Calculated properties

Q: What does r²SCAN+rVV10 give for K2Pb2TeSe2 (space group Fdd2)?
A: The calculated density is 5.74 g/cc and the cohesion energy is 3.20 eV per atom.

Experimentally, PrNi5 (P6/mmm) has a density of 8.55 g/cm³ (CaCu5 type, X-ray density from lattice constants).
Q: What does DFT-r2SCAN give for PrNi5 (space group P6/mmm)?
A: The calculated density is 8.70 g/cc, the signed distance to the hull of all other phases (positive above) is -35 meV/atom and the D(EF) is 0.72 per eV per atom.

Task: estimate the DFT-r2SCAN result for NaErP2S6 (space group P-1, no. 2).
Answer: calculated density 3.30 g/cc and signed distance to the hull of all other phases (positive above) -30 meV/atom

Task: estimate the r²SCAN+U result for Cr4Ge2O9 (space group C2/m, no. 12).
Answer: calculated density 4.70 g/cc and signed distance to the hull of all other phases (positive above) 34 meV/atom

Task: estimate the r²SCAN+U+rVV10 result for Ruddlesden–Popper Sr3Co2O5Cl2.
Answer: calculated density 4.94 g/cc

Q: What does DFT-r2SCAN give for AgAs2O6 (space group C2/m, no. 12)?
A: The calculated density is 5.91 g/cc, the signed distance to the hull of all other phases (positive above) is -25 meV/atom and the cohesion energy is 3.90 eV per atom.

Q: What does r²SCAN+U+rVV10 give for Pb3FeSb8O24 (space group P-31m, no. 162)?
A: The calculated density is 6.78 g/cc and the signed distance to the hull of all other phases (positive above) is 48 meV/atom.

Task: estimate the DFT-r2SCAN result for CsAgHfF6 (cesium silver hafnium fluoride) (space group P4/nmm, no. 129).
Answer: calculated density 4.87 g/cc, signed distance to the hull of all other phases (positive above) 36 meV/atom and cohesion energy 4.91 eV per atom

Experimentally, Ca2Fe2O5 (Pnma) has a density of 3.98 g/cm³.
Q: What does r²SCAN+U give for Ca2Fe2O5 (calcium iron oxide) (space group Pnma, no. 62)?
A: The calculated density is 4.03 g/cc and the signed distance to the hull of all other phases (positive above) is -15 meV/atom.

Q: What does r²SCANh give for TiTaO4 (titanium tantalum oxide) (space group C2/m, no. 12)?
A: The calculated density is 7.29 g/cc and the signed distance to the hull of all other phases (positive above) is 65 meV/atom.

Task: estimate the DFT-r2SCAN result for K2PdTe2 (potassium palladium telluride) (space group Immm, no. 71).
Answer: calculated density 4.46 g/cc, signed distance to the hull of all other phases (positive above) -32 meV/atom and cohesion energy 3.02 eV per atom

Q: What does r²SCAN+rVV10 give for MgMn3Te4 (space group I-42m)?
A: The calculated density is 4.87 g/cc and the cohesion energy is 3.41 eV per atom.

Task: estimate the DFT-r2SCAN result for LaRh2B2C (space group I4/mmm, no. 139).
Answer: calculated density 8.07 g/cc, signed distance to the hull of all other phases (positive above) -19 meV/atom, cohesion energy 6.45 eV per atom and D(EF) 0.33 per eV per atom

Q: What does DFT-r2SCAN give for BaLaCoO4 (barium lanthanum cobalt oxide) (space group I4mm, no. 107)?
A: The calculated density is 7.01 g/cc, the signed distance to the hull of all other phases (positive above) is 41 meV/atom and the cohesion energy is 5.77 eV per atom.

Q: What does DFT-r2SCAN give for intermetallic SmCu2In (space group Fm-3m, no. 225)?
A: The calculated density is 8.78 g/cc, the signed distance to the hull of all other phases (positive above) is 24 meV/atom and the D(EF) is 0.32 per eV per atom.

Q: What does r²SCAN+U give for Cs2RbMnO4 (cesium rubidium manganese oxide) (space group P21/m, no. 11)?
A: The calculated density is 4.36 g/cc.

Task: estimate the r²SCAN+rVV10 result for CuFeO(AsO4) (space group C2/c, no. 15).
Answer: calculated density 5.03 g/cc, signed distance to the hull of all other phases (positive above) 38 meV/atom and cohesion energy 4.60 eV per atom

Q: What does DFT-r2SCAN give for K2W2O7 (potassium tungsten oxide) (space group I4/mmm, no. 139)?
A: The calculated density is 5.89 g/cc, the signed distance to the hull of all other phases (positive above) is 110 meV/atom and the cohesion energy is 5.70 eV per atom.

Q: What does DFT-r2SCAN give for CrB-type YGe?
A: The calculated density is 5.90 g/cc, the signed distance to the hull of all other phases (positive above) is -37 meV/atom, the cohesion energy is 4.98 eV per atom and the D(EF) is 0.44 per eV per atom.

Q: What does DFT-r2SCAN give for intermetallic UPdGa5 (space group P4/mmm, no. 123)?
A: The calculated density is 8.95 g/cc, the signed distance to the hull of all other phases (positive above) is -20 meV/atom, the cohesion energy is 3.85 eV per atom and the D(EF) is 0.42 per eV per atom.

Q: What does DFT-r2SCAN give for intermetallic Ba3Mg2Cd4Zn6 (space group I4/mmm, no. 139)?
A: The calculated density is 5.69 g/cc, the signed distance to the hull of all other phases (positive above) is 63 meV/atom, the cohesion energy is 1.72 eV per atom and the D(EF) is 0.70 per eV per atom.

Q: What does DFT-r2SCAN give for NiPt3Si2 (space group P-62m)?
A: The calculated density is 14.26 g/cc, the signed distance to the hull of all other phases (positive above) is 67 meV/atom, the cohesion energy is 5.81 eV per atom and the D(EF) is 0.17 per eV per atom.

Q: What does r²SCAN+rVV10 give for TlBiSe2 (space group Fd-3m)?
A: The calculated density is 8.12 g/cc, the signed distance to the hull of all other phases (positive above) is 11 meV/atom and the cohesion energy is 3.07 eV per atom.

Task: estimate the DFT-r2SCAN result for TlCuMn3Se4 (thallium copper manganese selenide) (space group Cmme, no. 67).
Answer: calculated density 5.30 g/cc, signed distance to the hull of all other phases (positive above) 34 meV/atom and cohesion energy 3.58 eV per atom

Task: estimate the DFT-PBE result for Pa2RhSb4 (space group P-4m2).
Answer: calculated density 9.87 g/cc, signed distance to the hull of all other phases (positive above) 6 meV/atom, cohesion energy 4.97 eV per atom and D(EF) 0.49 per eV per atom

Q: What does r²SCAN+rVV10 give for Hf2TaO6Br (space group Cmcm, no. 63)?
A: The calculated density is 7.67 g/cc, the signed distance to the hull of all other phases (positive above) is 94 meV/atom and the cohesion energy is 7.26 eV per atom.

Q: What does DFT-r2SCAN give for Ce3SiCl2 (space group Immm, no. 71)?
A: The calculated density is 5.58 g/cc, the signed distance to the hull of all other phases (positive above) is 18 meV/atom, the cohesion energy is 4.72 eV per atom and the D(EF) is 0.81 per eV per atom.

Q: What does r²SCAN+rVV10 give for Sr2Hf2Te5Se (space group Pmc21)?
A: The calculated density is 6.75 g/cc, the signed distance to the hull of all other phases (positive above) is 71 meV/atom, the cohesion energy is 4.67 eV per atom and the D(EF) is 0.00 per eV per atom.

Task: estimate the r²SCAN+rVV10 result for AgNCl (space group Fddd, no. 70).
Answer: calculated density 3.76 g/cc, signed distance to the hull of all other phases (positive above) 85 meV/atom and cohesion energy 3.47 eV per atom

Task: estimate the DFT-r2SCAN result for Ba2AsCl (space group Pnma, no. 62).
Answer: calculated density 4.38 g/cc, signed distance to the hull of all other phases (positive above) 16 meV/atom and cohesion energy 4.05 eV per atom

Task: estimate the DFT-r2SCAN result for LiScGe (lithium scandium germanide) (space group P63mc, no. 186).
Answer: calculated density 4.03 g/cc, signed distance to the hull of all other phases (positive above) 30 meV/atom, cohesion energy 3.87 eV per atom and D(EF) 0.19 per eV per atom

Task: estimate the DFT-r2SCAN result for double perovskite Cs2AgInF6 (space group Fm-3m, no. 225).
Answer: calculated density 5.39 g/cc, signed distance to the hull of all other phases (positive above) -24 meV/atom and cohesion energy 3.83 eV per atom